{"formula": "polar orthorhombic zirconia", "case": "Pt_Zr defect", "xc": "r2SCAN with HSE06 band edges", "remark": "spin-orbit coupling matters here, and is left out; less sure for a partly filled d or f shell; the host's gap may be too narrow", "donor level (0/1+) above Ev [eV]": 1.22, "donor level (0/1+) below Ec [eV]": 4.27, "transition level (4−/2−) above Ev [eV]": 3.91, "transition level (4−/2−) below Ec [eV]": 1.59}
{"formula": "alpha-alumina", "case": "H_i-C_O associate, ground-state configuration in each charge state", "xc": "r2SCAN", "remark": "the supercell may bias an open shell's anisotropy; not checked against measurements", "slope of the defect formation energy versus biaxial strain in the (001) plane (tensile positive) for charge state 0 [meV/%]": -115, "strain derivative of the defect formation energy for uniaxial stress along [100] (tensile strain positive), charge state 0, minimum over defect orientations [meV/%]": -64, "maximum ∂E_form/∂ε over orientations, uniaxial tension along [100] with lateral relaxation, charge state 0 [meV/%]": -17}
{"formula": "amorphous InGaZnO4 generated with a cooling rate of 270 K/ps", "case": "O atom (bonded to 2 In and 1 Ga; 3.82 Å from the defect) at an O vacancy holding one H (charge +1; as H on metal; the missing O was bonded to 2 In and 2 Zn; nearest metals Zn at 2.0 Å, Zn at 2.0 Å, In at 2.1 Å, Zn at 3.2 Å and Ga at 3.3 Å)", "xc": "LAK on r2SCAN geometries", "remark": "such values missed their lab check; a learned potential made the glass; includes a lasting rearrangement of the glass", "¹⁷O QCC (C_Q) [MHz]": 4.91}
{"formula": "the gas-phase ion-pair formation e⁻ + Co(NH2) → Co⁺ + NH2⁻ + e⁻", "xc": "B2GP-PLYP-D3(BJ)//ωB97X-D3(BJ)", "remark": "not checked against measurements", "0 K thermochemical limit for the reaction [eV]": 9.08}
{"formula": "normal spinel magnesium aluminate", "case": "N_O defect", "xc": "DD-RSH-CAM", "remark": "a charge may not be stable; the carriers may be the host's own; the host's gap may be too wide; this method missed its lab check", "transition level (3+/4+) above Ev [eV]": 2.29, "transition level (3+/4+) below Ec [eV]": 6.94, "triple donor level (2+/3+) above Ev [eV]": 2.33, "triple donor level (2+/3+) below Ec [eV]": 6.90}
{"formula": "BH2F* → BHF* + H* on Mo(110)", "xc": "rev-vdW-DF2", "remark": "this method missed its lab check", "Ea from the adsorbed reactant [eV]": 0.03, "saddle-point energy with respect to the gaseous reactant [eV]": -2.02}
{"formula": "gas-phase reaction Pt(CO)3(PEt3) → Pt(CO)3 + PEt3", "xc": "a collision-limit estimate on CCSD(T)//PBE0-D3(BJ)", "remark": "not checked against measurements", "log10 of the upper limit to the high-pressure-limit rate constant (s⁻¹) at 200 °C": 5.9, "log10 of the upper limit to the high-pressure-limit rate constant (s⁻¹) at 300 °C": 8.3, "log10 of the upper limit to the high-pressure-limit rate constant (s⁻¹) at 400 °C": 10.0}
{"formula": "the gas-phase dissociative ionization e⁻ + AsClBr → AsBr + Cl⁺ + 2 e⁻", "xc": "PBE0-D3(BJ)//ωB97X-D3(BJ)", "remark": "not checked against measurements", "0 K thermochemical limit for the reaction [eV]": 16.15}
{"formula": "HF adsorbed on a bare MgO(100) slab", "case": "coverage 0.71 per nm², reacted: split into F (on Mg) and H (on O), 1 F-H bond opened", "xc": "r2SCAN+rVV10", "q_Bader(adsorbate), summed over its original atoms [e]": -0.22, "vacuum energy level shift on adsorption [eV]": 0.53}
{"formula": "diamond cubic silicon", "sg": "Fd-3m, #227", "case": "Se_Si defect, charge +1, spin 1/2, about Td symmetry, nucleus: Si with 4 Si at 2.36 Å, 5.83 Å from the atom with the most spin, mean of 12 alike", "xc": "PBEsol on HSE06 geometries", "remark": "the isotropic part lacks core polarization", "isotropic hyperfine interaction with the ²⁹Si nucleus [MHz]": -13.9, "A_dip(²⁹Si) (A∥ = A_iso + 2A_dip) [MHz]": -0.37}
{"formula": "wurtzite aluminum nitride", "case": "N_i-H_i associate, charge -1, spin 1/2, about Cs symmetry, nucleus: Al with 4 N at 1.76 to 1.92 Å, 1.76 Å from the atom with the most spin", "xc": "r2SCAN on HSE06 geometries", "remark": "this charge is never the stable one", "spin density integrated over the atom's Voronoi cell [electrons]": -0.001}
{"formula": "a-SiO2 with an OH site density of 4.1 sites/nm²", "case": "reaction O-H* + HfCpCl3 → O-Hf(C5H5)Cl2* + HCl (HfCpCl3 = trichloro(cyclopentadienyl)hafnium) at a full inhibitor layer of (dimethylamino)trimethylsilane (bound by SiMe3(NMe2) + H* → SiC3H9* + C2H7N; 2.8 per nm²), supercell area 1.45 nm², p_gas = 10 Pa", "xc": "transition-state theory on rev-vdW-DF2//r2SCAN+rVV10", "remark": "not checked against measurements; one patch of a glass that a learned potential made; the slab has a lower form; with estimated vibrations", "lg(k/s⁻¹) for the reaction starting from the adsorbed state, 250 °C": -9.2}
{"formula": "gas-phase electron–OsBr3 collision process yielding the OsBr2⁺ fragment ion, a neutral Br atom and 2 free electrons", "xc": "r2SCAN-D4//ωB97X-D3(BJ)", "remark": "not checked against measurements", "0 K thermochemical limit for the reaction [eV]": 11.69}
{"formula": "NiSi(010) (clean surface, Pnma indexing, b = shortest axis)", "case": "surface Ni atom (bonded to 4 Si, and to C and Mo of the adsorbate; 0.1 Å above the adsorbate-free surface's top heavy atom) beside intact adsorbed Mo(CO)6, adsorption density 0.89 nm⁻²", "xc": "r2SCAN ΔSCF on r2SCAN+rVV10 geometries", "remark": "its lab check passed, but had no case like this; the thin slab distorts; the surface is metastable, as it has a lower form; its calibration, in a metal, may not carry over; at best metastable, as a reacted form is lower; a bond of the surface opens", "nickel 2p3/2 electron binding energy below the Fermi level after calibration against a single experimental peak [eV]": 853.16}
{"formula": "α-aluminum fluoride", "sg": "R-3c, #167", "case": "B_Al defect", "xc": "r2SCAN with HSE06 band edges", "remark": "a further charge may be stable", "highest stable charge q [e]": 1, "lowest stable charge state q [e]": -1}
{"formula": "CoSi2 (cobalt disilicide)", "sg": "Fm-3m, #225", "case": "vacancy-mediated migration of aluminum, substitutional on the Si site, paired with V_Si", "xc": "RPBE on r2SCAN geometries", "remark": "not checked against measurements; a structure wasn't relaxed in its final electronic state; a saddle isn't fully relaxed; an upper bound; activation energies built on it missed their lab check", "migration barrier in all three dimensions [eV]": 1.67, "E_saddle,max (solute hops) − E_min (solute–vacancy pair) [eV]": 1.27}